DFT results

[HSE06] tetragonal MgTiTa (1 1 0) (space group P4/nmm), thickness t = 6.9 Å: density of electronic states g(E) within roughly 0.2 eV on either side of the Fermi level = 0.712 states/eV per atom
[r2SCAN+rVV10] Sr2PbSnO6 (space group P21/c): cell volume per atom = 13.9 A^3/atom
[r2SCAN+D3(BJ)] tetragonal stannic sulfide (space group I41/amd), Ru_{Sn}, site fraction 1/8: calculated max. energy gap near EF = 0.665 eV, calculated highest occupied to lowest unoccupied eigenvalue gap = 0.037 eV; vs experiment: undoped SnS2 (P-3m1): band gap = 2.17 eV
[PET-OMat-S (machine-learned potential)] orthorhombic MnFe5Sn2 (space group Amm2): G_Hill = 60.52 GPa, VRH Young's modulus = 152.7 GPa, maximum zone-centre vibrational frequency of the computational cell = 272.7 1/cm, excess enthalpy over a mechanical mixture of P63/mmc Mn3Sn and P63/mmc Fe3Sn = 3.327 meV/atom, ν_VRH = 0.262, aggregate compressional wave velocity VP = 4.708 km/s
[r2SCAN] Hf5Zr2N2 (space group C2/m): density of electronic states g(E) within roughly 0.2 eV on either side of the Fermi level = 0.836 states/eV per atom
[EAM (force field)] TaPt8 (space group I4/mmm), (110) surface, 17.7 Å film: surface formation energy = 1.97 J m-2
[r2SCAN] tetragonal Ba5Ge2Bi (space group I4/mcm), V_{Ba}⁰ (8-fold site), 32 atoms per supercell: average outward displacement of the defect's nearest neighbors = -0.150 Å, maximum change in position of a host atom = 0.925 Å
[HSEsol] tetragonal calcium dichloride (1 0 1) (space group P42/mnm), thickness t = 10.4 Å: calculated E_gap = 6.28 eV; vs experiment: bulk CaCl2 (Pnnm): band gap = 10.5 eV (single crystal, XPS and quantum yield)
[r2SCAN+SOC] tetragonal Rh2Pt (1 0 1) (space group I4/mmm), thickness t = 10.5 Å: E_vac − EF = 4.84 eV
[HISS] trigonal W3SnS7Se (space group P3m1), As_{S} (site 7 of 7), site fraction 1/21: density of electronic states g(E) within roughly 0.4 eV on either side of the Fermi level = 0.096 states/eV per atom
[r2SCAN] triclinic La6Sn2Te3S (space group P-1): density of electronic states g(E) within roughly 0.4 eV on either side of the Fermi level = 0.410 states/eV per atom
[MACE-MPA-0 (machine-learned potential)] orthorhombic YSc2PtGa3Ge2 (space group Amm2), V_{Ge}⁰, 36-atom host supercell, chemical potentials taken from the elemental phases: formation enthalpy = 1.49 eV